{"compound": "amorphous indium gallium zinc oxide with an atomic ratio of In:Ga:Zn = 2:1:3", "system": "Zn atom (bonded to 4 O; 3.69 Å from the defect) at interstitial H (charge -1; as a hydroxyl; nearest metals Zn at 2.5 Å, Zn at 2.6 Å, Zn at 2.6 Å, Ga at 2.7 Å and In at 2.7 Å)", "method": "r2SCAN meta-GGA", "remark": "not checked against measurements; a learned potential made the glass; it may ionize in a larger cell; metals trap two of the electrons, and in HSE06 such forms are almost never as stable as charge +1; without the cell's charged background, about 0.2 eV higher per unit of positive charge; with the core hole its sign may differ", "initial-state Zn 1s binding-energy shift (relative to its element's mean in the defect-free film) [eV]": 0.09, "initial-state Zn 1s binding-energy shift (relative to the same atom without the defect) [eV]": 0.08}